We ran r²SCAN on SrY<sub>2</sub>Zn<sub>6</sub> (P6/mmm) and found that its K<sub>0</sub> is 59 GPa.
We ran r²SCAN on ScHfRhGa (P4mm) and found that its K<sub>0</sub> is 118 GPa.
When Y<sub>2</sub>NiZn<sub>2</sub> (C2/m) is calculated with r²SCAN, the K<sub>0</sub> is 74 GPa.
When Zr6PdGa (Pm-3) is calculated with r²SCAN, the K<sub>0</sub> is 108 GPa.
We ran r²SCAN on TaFeCoNi (Pmmm) and found that its K<sub>0</sub> is 226 GPa.
When C<sub>6</sub>H<sub>6</sub>CaCl<sub>2</sub>N<sub>2</sub>O (Pc) is calculated with r2SCAN+rVV10, the K<sub>0</sub> is 15 GPa.
When Y<sub>2</sub>Pd<sub>4</sub>ZnAl<sub>3</sub> (P-4m2) is calculated with r²SCAN, the K<sub>0</sub> is 101 GPa.
We ran r²SCAN on Co<sub>7</sub>Pt<sub>3</sub> (C2/m) and found that its K<sub>0</sub> is 212 GPa.